Computed values

Calculations on a (001) slab of orthorhombic SnBaS3 [Pnma] (21.8 Å film) with PBEsol yield an ionisation energy of 4.80 eV.
Calculations on SrLaZn2Si2 [P-3m1] with WC yield a lowest optical phonon frequency at Γ (imaginary shown as negative) of 100.4 cm⁻¹.
Calculations on Ga substituting for Zn (site 2 of 2) in TaPt4Zn3 [P4/mmm] (8.33% Ga) with r2SCAN+SOC yield a DOS near E_F (about ±0.4 eV) of 0.324 states/eV per atom.
With r2SCAN, we obtain for Mo substituting for W in WZn6 [Fm-3m] (1 in 4) a substitution energy E_sub of -0.48 eV.